Calculated properties

## Cu2MoSe4 (space group I-42m, #121)
r2SCAN+rVV10 results
hole mass (harmonic mean over directions): 0.720 m_e

## W3Nb3Pt2 (space group P-4m2, #115)
PBEsol results
density of states within about 0.4 eV of the Fermi level: 1.035 states/eV per atom

## AgInTe2 (space group P3m1, #156), (11-20) face, film thickness 6.8 Å
LDA results
ionization energy: 5.3 eV

## Pt4S2Se3Te3, Br substituting for Te (site 1 of 3) in a sheet, 1 in 6
HSE06+D3(BJ) results
remark: doubtful: it includes the strain energy of another functional's geometry
substitution energy: 0.4 eV

## 4H-CdBr2, two-dimensional structure, 1-layer
LDA results
ionization energy: 7.4 eV

## Cs2In2As2O (space group C2/m, #12)
HSE06 results
lattice constant a: 13.18 Å
lattice constant b: 4.362 Å
lattice constant c: 8.592 Å
density: 5.173 g/cm³
mean distance to the nearest neighbour: 2.595 Å
β of the conventional cell: 120.7 °

## HfB12 (space group Fm-3m, #225), (001) face, film thickness 11.0 Å
HSE06 results
theoretical band gap: 0.0 eV

## La2BiSbO8 (space group I-4, #82)
r²SCAN results
electron effective mass: 0.65 electron masses